DFT results

the gas-phase dissociation AlCl2(PH3) → AlCl(PH3) + Cl | r2SCAN-D4//ωB97X-D3(BJ) (remark: not checked against measurements) | BDE at 0 K 3.79 eV
amorphous Ta2O5 with 4.7 OH per nm², HfCl4 adsorbed on a full inhibitor layer of bis(dimethylamino)dimethylsilane (bound by SiMe2(NMe2)2 + H* → SiC4H12N* + C2H7N; 3.1 per nm²), 1.27 nm² cell | r2SCAN+rVV10 (remark: one patch of a glass that a learned potential made; the slab has a lower form) | shortest distance from the molecule's Hf to an inhibitor's H 2.86 Å | precursor Hf height above the top non-hydrogen atom of the undisturbed layer 1.5 Å | sum of the Bader net atomic charges over the adsorbed molecule -0.01 e
bare Si(100) slab with p(2×2) dimer buckling, N atom (bonded to 2 H and C, and to Si of the surface) of intact adsorbed tBuNH2, surface coverage 0.85 nm⁻² | PBEsol ΔSCF on r2SCAN+rVV10 geometries (remark: not checked against measurements) | core-level N 1s binding-energy shift (relative to N bonded to 2 H and C in gaseous tBuNH2) 1.30 eV
pristine β-Si3N4(0001), C atom (bonded to H, N and C, and to N of the surface; one of 2 alike) of intact adsorbed pyridine, surface coverage 0.67 nm⁻² | r2SCAN on r2SCAN+rVV10 geometries (remark: the surface is metastable, as it has a lower form) | ground-state Bader charge of C 0.63 e | QTAIM charge of C in the presence of the core hole, including the hole's charge -0.46 e | Bader electrons gained by the adsorbate upon core-hole creation (overestimates the charge transfer) 0.77 | initial-state C 1s CLS range over like atoms (max − min) 0.32 eV
aqueous cleavage of the Si-Si bond of Si(BH3⁻)(SiH3)(OH)-SiH3 (a cluster model of silicon with boron) by F⁻, adduct-free direct pathway, 1 M etchant, 3 added explicit waters | DLPNO-CCSD(T)/CBS//B3LYP-D4 plus ωB97M-V/SMD solvation (remark: this method missed its lab check; continuum solvation is poor at so high a charge) | G_rel of the reactant complex (RC) at 25 °C, with the infinitely separated reactants set to zero 25.3 kJ/mol | ΔG(TS1) vs. separated reactants (Si-F forms, Si-Si breaks, 25 °C) 89.1 kJ/mol | ΔG of the intermediate vs. separated reactants (bond broken, new group bound to the center, 25 °C) 56.9 kJ/mol | Gibbs free energy change from the isolated reactants to the second transition state (hydrogen transfer) at 25 °C 68.5 kJ/mol | G_rel of the product complex (25 °C, reference: infinitely separated reactants) -34.2 kJ/mol
fluorine interstitial defect in a-In-Zn-O, In/Zn = 1/3, at a site where it rests at charge -1 as a fluoride ion, with F bonded to In at 2.27 Å, Zn at 2.31 Å, Zn at 2.34 Å, In at 2.39 Å, Fermi level at the conduction band minimum, against ½F2 | HISS (remark: a learned potential made the glass; not checked against measurements; one site in one model) | formation energy in charge state -1 -3.09 eV
H interstitial in amorphous InGaZnO4 (cooling rate 270 K/ps), mean across sites | DD-PBE0 + transition-state theory with r2SCAN prefactors (remark: a learned potential made the glass; not checked against measurements; in r2SCAN it would probably ionise first at some sites) | base-10 logarithm of the transition-state-theory rate (per second) of the lowest-barrier H hop between metal neighbors, q = -1, 100 °C 1.9 | base-10 logarithm of the transition-state-theory rate (per second) of the lowest-barrier H hop between metal neighbors, q = -1, 250 °C 5.1 | base-10 logarithm of the transition-state-theory rate (per second) of the lowest-barrier H hop between metal neighbors, q = -1, 400 °C 6.9
the gas-phase dissociative ionization e⁻ + Y(SH)3 → Y(SH)2⁺ + SH + 2 e⁻ | r2SCAN-D4//ωB97X-D3(BJ) (remark: not checked against measurements) | thermodynamic threshold (T = 0 K) 10.18 eV
initially bare monoclinic ZrO2(-111), after adsorbing 5.3 HCl per nm², 1.33 nm² cell | r2SCAN+rVV10 (remark: a rebuilt layer, which a real surface needn't reach) | mean atoms-in-molecules (AIM) charge by Bader partitioning for added H with O coordination number 1 0.63 e | average H–O distance for added H with 1 bonded O neighbours 0.980 Å
chlorinated monoclinic HfO2(-111), with 9.2 Cl per nm², reaction HfI4* → Hf vacancy + HfI4(g) at a top Hf atom (originally bonded to 4 O and 3 Cl), 1.31 nm² cell | HSE06-D3(BJ)//r2SCAN+rVV10 (remark: not checked against measurements; includes the strain of a crowded layer; may include a rearrangement of the surface) | E_des of the etch product 2.11 eV
wurtzite GaN, Tc dopant on a Ga site, net spin moment: 2 μB for charge +2, 1 μB for charge +1 | HISS + one-dimensional multiphonon theory with HSE06 coupling (remark: from an extrapolated curve; other routes probably dominate; depends on where the coupling is taken; such values missed their lab check badly, and real capture can be far faster) | direct MPE electron capture cross section at room temperature (initial charge +2) 5.8e-24 cm²
amorphous mixed oxide of indium, gallium and zinc in the atomic proportions 2:1:1, Zn atom (bonded to 4 O at 1.92 to 2.12 Å), pristine, quenched model 5 | LAK on r2SCAN geometries (remark: such values missed their lab check; a learned potential made the glass) | ⁶⁷Zn NMR quadrupolar coupling parameter C_Q -17.7 MHz
reaction Ru(Me-amd)(CO)2* → Ru(CO)2* + Me-amd* on Al-terminated RuAl(100), Me-amd: N,N'-dimethylacetamidinate | optB88-vdW//rev-vdW-DF2 (remark: the same calculation in rev-vdW-DF2 missed its lab check; no saddle, as the path falls straight to the products; the top lies below the separated reactants or products) | barrier along the proposed path, relative to the adsorbed reactant -0.10 eV
(100)-oriented orthorhombic Hf0.5Zr0.5O2 on amorphous Al2O3, Al atom (bonded to 5 O at 1.80 to 1.91 Å; 3.9 Å into the amorphous Al2O3 from the interface) in a stack | HSE06 ΔSCF (remark: atoms' shifts narrowly missed their lab check; one small model of the interface; the alloy is an ordered stand-in; the frozen core made Al's shifts 12% off in test molecules) | Al 2p core-level shift with respect to the mean binding energy in the a-Al2O3 interior -0.29 eV
amorphous mixed oxide of indium, gallium and zinc in the atomic proportions 4:2:3, H atom (neighbours In at 1.82 Å (which has 4 O), In at 2.02 Å (4 O); nearest O at 2.48 and 2.56 Å) at interstitial H (charge -1; as H on metal; nearest metals In at 1.8 Å, In at 2.0 Å, Ga at 2.8 Å, Zn at 3.3 Å and Zn at 3.4 Å) | HSE06 on r2SCAN geometries (remark: such values missed their lab check, which had only other elements; a learned potential made the glass; usually not the lowest form at this charge; includes a lasting rearrangement of the glass) | quadrupolar coupling C_Q(²H) 0.060 MHz | EFG asymmetry parameter η 0.23
Rh_1 on Ir(110) | RPBE (remark: the same calculation in r2SCAN+rVV10 missed its lab check on barriers) | ΔE_hop, easy direction 0.689 eV | activation energy for adatom hopping in the second easiest direction 1.271 eV | energy barrier for the exchange mechanism with a surface atom 1.164 eV